DFT (LDA) predicts that ScTiCo2 (110) [Fm-3m] (4.3 Å thick film) has a density of states within about 0.2 eV of the Fermi level of 0.973 states/eV per atom and a largest spin moment on one atom of 0.000 μB.
SOGGA11 predicts that gold at the rhodium position (AuRh) in Zr5Rh2Pt [Fmmm] (1/8 substitution) has a density of states within about 0.4 eV of the Fermi level of 1.084 states/eV per atom.